First-principles data

1. monoclinic Sr<sub>3</sub>Au<sub>4</sub>Al<sub>2</sub> (C2/m), Pt substitutional on Au (3-fold site), 1 in every 12 substituted: hybrid DFT (HSE06) electronic DOS in a window of about ±0.4 eV centered on the Fermi energy 0.453 states/eV per atom
2. monoclinic BiBO<sub>3</sub> (P2<sub>1</sub>/c): r2SCAN+D3(BJ) computed band-gap energy 3.66 eV
3. Y<sub>5</sub>RuCu<sub>4</sub>, (110) film, ca. 7 Å thick, outermost copper exchanged for gold: HSEsol electronic DOS in a window of about ±0.2 eV centered on the Fermi energy 0.606 states/eV per atom
4. YSc2Al2N5 (C2/m): PET-MAD-S 1.6+D3(BJ) (machine-learned potential) average volume per atom 10.7 A^3/atom
5. trigonal Hf<sub>3</sub>Co<sub>2</sub>Ga<sub>4</sub> (P3), neutral vacancy on the Ga sublattice (9-fold site), 27-atom supercell: DFT (r2SCAN) electronic DOS in a window of about ±0.4 eV centered on the Fermi energy 0.508 states/eV per atom
6. orthorhombic Sc<sub>5</sub>TiRu<sub>6</sub> (Cmmm): DFT (PBEsol) electronic DOS in a window of about ±0.4 eV centered on the Fermi energy 0.822 states/eV per atom
7. GeC (P2/m), neutral O interstitial, 32-atom cell, Ge-rich: HSE06+D3(BJ) (remark: doubtful: it includes the strain energy of another functional's geometry) defect formation enthalpy ΔH<sub>f</sub> -2.24 eV
8. ZrCrGe (P31m), neutral Zr-on-Cr antisite, 27-atom cell: r2SCAN+rVV10 electronic DOS in a window of about ±0.4 eV centered on the Fermi energy 0.541 states/eV per atom, spin polarisation in the vicinity of the Fermi level -9.37 %, net magnetic moment of the simulation cell (spin only) 15.56 μB, largest on-site spin moment 2.840 μB